DFT results

MoAgGa2 in No. 123 / DFT (PBEsol) / resistivity at 300 K: 20.5 μΩ cm
TiV3 in No. 129 / DFT (PBEsol) (remark: doubtful) / resistivity at 300 K: 66.3 μΩ cm
Zr2VSi2 in No. 127, on the lattice of Nb2VSi2 / r2SCAN meta-GGA / resistivity at 300 K: 13.2 μΩ cm
SrAuCuGe2 in No. 119 / DFT (PBEsol) / resistivity at 300 K: 17.2 μΩ cm